Computed values

Within PBEsol+DMFT, the AuNiBaP (100) surface [#129] (5.8 Å thick) is found to have a largest long-lived d-shell local moment in the paramagnetic state of 0.129 Bohr magnetons, a maximum short-time (τ = 0) d-shell moment of 1.006 Bohr magnetons and a quasiparticle mass renormalization of 1.153.
Within PBEsol+DMFT, Co6Cr2MnGe3 [#12] is found to have a largest long-lived d-shell local moment in the paramagnetic state of 3.380 Bohr magnetons and a maximum short-time (τ = 0) d-shell moment of 3.564 Bohr magnetons.
A zinc substitutional on manganese in IrMn2N [#187] (substituted fraction x = 1/18) was studied in PBEsol+DMFT, where its largest long-lived d-shell local moment in the paramagnetic state equals 3.197 Bohr magnetons and its maximum short-time (τ = 0) d-shell moment equals 3.493 Bohr magnetons.
Within PBEsol+DMFT, the Ni6CoHf2 (001) surface [#12] (5.9 Å thick) is found to have a largest long-lived d-shell local moment in the paramagnetic state of 0.506 Bohr magnetons, a maximum short-time (τ = 0) d-shell moment of 1.484 Bohr magnetons and a quasiparticle mass renormalization of 1.677.